Calculated properties

Within HSE06 + one-dimensional multiphonon theory, a complex of an interstitial F atom and a P-on-N substitution in alpha-GaN (total magnetic moment 0 μB for q = +3 and 1 μB for q = +2, metastable configuration at q = +3) (remark: it has rearranged away from the named sites; one charge is never the lowest (negative U); the repulsion is overstated; such values missed their lab check badly, and real capture can be far faster) is found to have a hole trapping cross-section at 300 K, direct multiphonon mechanism, trap charge +2 before capture of 2.5e-20 cm², a hole trapping cross-section at 150 K, direct multiphonon mechanism, trap charge +2 before capture of 5.2e-22 cm², a hole trapping cross-section at 450 K, direct multiphonon mechanism, trap charge +2 before capture of 1.5e-19 cm², a direct multiphonon rate coefficient for hole capture at T = 300 K into the defect with initial charge q = +2 of 2.6e-13 cm³/s and an apparent activation energy E<sub>σ</sub> for hole capture at charge +2, from the cross-section near 300 K of 0.13 eV.
A Ni-on-Al substitution in rhombohedral LaAlO<sub>3</sub> [R-3c] (M<sub>tot</sub> = 0 μ_B at q = +1, M<sub>tot</sub> = 1 μ_B at q = 0) was studied in HSE06 + one-dimensional multiphonon theory (remark: such values missed their lab check badly, and real capture can be far faster), where its hole trapping cross-section at 300 K, direct multiphonon mechanism, trap charge 0 before capture equals 4.6e-16 cm², its hole trapping cross-section at 150 K, direct multiphonon mechanism, trap charge 0 before capture equals 6.7e-16 cm², its hole trapping cross-section at 450 K, direct multiphonon mechanism, trap charge 0 before capture equals 3.5e-16 cm², its direct multiphonon rate coefficient for hole capture at T = 300 K into the defect with initial charge q = 0 equals 3.3e-09 cm³/s and its apparent activation energy E<sub>σ</sub> for hole capture at charge 0, from the cross-section near 300 K equals -0.02 eV.
Within r²SCAN + one-dimensional multiphonon theory with HSE06 coupling, a complex of an interstitial H atom and a N vacancy in beta-Si<sub>3</sub>N<sub>4</sub> (nitrogen site having 3 silicon neighbours, mean distance 1.73 Å, excess of spin-up over spin-down worth 1 μB at charge +1 and 0 μB at charge 0, charge 0 relaxed to a metastable form) (remark: one charge is never the lowest (negative U); a lower electronic state was found; such values missed their lab check badly, and real capture can be far faster) is found to have a hole trapping cross-section at 300 K, direct multiphonon mechanism, trap charge 0 before capture of 2.8e-17 cm².
Within DD-r²SCAN + one-dimensional multiphonon theory with HSE06 coupling, a Pd-on-Zr substitution in monoclinic ZrO<sub>2</sub> [P2<sub>1</sub>/c] (M<sub>tot</sub> = 0 μ_B at q = 0, M<sub>tot</sub> = 1 μ_B at q = -1) (remark: the host also self-traps holes; other routes probably dominate; such values missed their lab check badly, and real capture can be far faster) is found to have a hole trapping cross-section at 300 K, direct multiphonon mechanism, trap charge -1 before capture of 4e-20 cm².
Within DD-r²SCAN + one-dimensional multiphonon theory with HSE06 coupling, Tc on Sn's site in rutile SnO2 [P42/mnm] (net spin 2 μB at charge +1 and 3 μB at charge 0) (remark: other routes probably dominate; such values missed their lab check badly, and real capture can be far faster) is found to have a direct non-radiative multiphonon capture cross-section for electrons at 300 K, defect initially in charge state +1 of 9.7e-22 cm².
A Pt-on-Al substitution in sapphire (Al<sub>2</sub>O<sub>3</sub>) (M<sub>tot</sub> = 1 μ_B at q = +2, M<sub>tot</sub> = 0 μ_B at q = +1) was studied in r²SCAN + one-dimensional multiphonon theory with HSE06 coupling (remark: one charge would lose its carrier to a band; from an extrapolated curve; such values missed their lab check badly, and real capture can be far faster), where its hole trapping cross-section at 300 K, direct multiphonon mechanism, trap charge +1 before capture equals 7.5e-24 cm².
Within r²SCAN + one-dimensional multiphonon theory with HSE06 coupling, N on B's site in BN [F-43m] (net spin 1 μB at charge -1 and 0 μB at charge -2, in a metastable form at charge -1) (remark: such values missed their lab check badly, and real capture can be far faster) is found to have a direct non-radiative multiphonon capture cross-section for electrons at 300 K, defect initially in charge state -1 of 8.5e-19 cm².
A complex of an interstitial O atom and an Au substitutional in Si-I (M<sub>tot</sub> = 1 μ_B at q = 0, M<sub>tot</sub> = 0 μ_B at q = -1) was studied in DD-r²SCAN + one-dimensional multiphonon theory with HSE06 coupling (remark: from an extrapolated curve; other routes probably dominate; such values missed their lab check badly, and real capture can be far faster), where its hole trapping cross-section at 300 K, direct multiphonon mechanism, trap charge -1 before capture equals 4.9e-23 cm².
Within r²SCAN + one-dimensional multiphonon theory with HSE06 coupling, a Pt-on-Ti substitution in tetragonal SrTiO<sub>3</sub> (M<sub>tot</sub> = 1 μ_B at q = +1, M<sub>tot</sub> = 0 μ_B at q = 0) (remark: depends on the cell's size; may include a distortion of the host itself; from an extrapolated curve; such values missed their lab check badly, and real capture can be far faster) is found to have a hole trapping cross-section at 300 K, direct multiphonon mechanism, trap charge 0 before capture of 7.2e-17 cm².
A F-on-As substitution in zinc-blende GaAs (M<sub>tot</sub> = 1 μ_B at q = +1, M<sub>tot</sub> = 0 μ_B at q = 0) was studied in DD-r²SCAN + one-dimensional multiphonon theory with HSE06 coupling (remark: one charge is never the lowest (negative U); it has rearranged away from the named sites; one vibration describes it poorly; other routes probably dominate; such values missed their lab check badly, and real capture can be far faster), where its direct non-radiative multiphonon capture cross-section for electrons at 300 K, defect initially in charge state +1 equals 8.5e-15 cm².
A complex of a Zr-on-Si substitution and a Zr-on-Si substitution in α-quartz SiO<sub>2</sub> (total magnetic moment 0 μB for q = 0 and 1 μB for q = -1, metastable configuration at q = -1) was studied in HISS + one-dimensional multiphonon theory with HSE06 coupling (remark: the same atoms are lower as another defect; the pair isn't bound at some charges; one vibration describes it poorly; such values missed their lab check badly, and real capture can be far faster), where its direct non-radiative multiphonon capture cross-section for electrons at 300 K, defect initially in charge state 0 equals 2.3e-15 cm².
Within HSE06 + one-dimensional multiphonon theory, an Y-on-Ca substitution in α-CaF<sub>2</sub> (total magnetic moment 1 μB for q = 0 and 0 μB for q = -1, metastable configuration at q = -1) (remark: one charge is never the lowest (negative U); one charge would lose its carrier to a band; such values missed their lab check badly, and real capture can be far faster) is found to have a direct non-radiative multiphonon capture cross-section for electrons at 300 K, defect initially in charge state 0 of 5.8e-20 cm², a direct non-radiative multiphonon capture cross-section for electrons at 150 K, defect initially in charge state 0 of 3.4e-24 cm², a direct non-radiative multiphonon capture cross-section for electrons at 450 K, defect initially in charge state 0 of 3e-18 cm², a direct multiphonon rate coefficient for electron capture at T = 300 K into the defect with initial charge q = 0 of 9.1e-13 cm³/s and an E<sub>a</sub> of the electron capture cross section around 300 K, defect initially in charge state 0 of 0.30 eV.